First-principles data

gaseous RuI2(CO)4⁺, doublet, rearranged, cation of: tetracarbonyldiiodoruthenium by ωB97X-D3(BJ) -> shortest Ru–I distance 2.671 Å, shortest Ru–C distance 1.939 Å